Computed values

r²SCAN predicts that a substitutional C impurity at the O site in m-hafnium oxide (O site with 4 Hf ligands, mean bond length 2.20 Å, net spin moment 1 μB when the charge is +1 and 0 μB when it is 0, metastable geometry at charge +1) (remark: one charge is never the lowest (negative U); the spin is unsure; such barriers missed their lab check, and real ones can be far lower) has a classical barrier for electron capture at charge state +1 (configuration-coordinate diagram) of 0.48 eV and an E_b (Marcus), electron capture, q = +1 of 0.40 eV.